Simulation summary

Formula & Theory & Valence offset (film less substrate) [eV] & Conduction offset (film less substrate) [eV] \\
\hline
monoclinic Ga$_2$O$_3$ (100)/orthorhombic SiS$_2$ (100) heterostructure & r²SCAN+rVV10 with HSE06 band edges & -0.75 & -0.46 \\